First-principles data

NiAu2Zn (P4/mmm)
functional: v2-sregTM
computed band gap: 0.00 eV